Simulation summary

According to PET-MAD-S 1.6 (machine-learned potential), CGe5Si6 (space group No. 156) (+3% biaxial (0001) strain at constant perpendicular cell length) has an energy relative to the unstrained cell of 21.08 meV/atom and a mean in-plane stress, positive in tension of 5.432 GPa.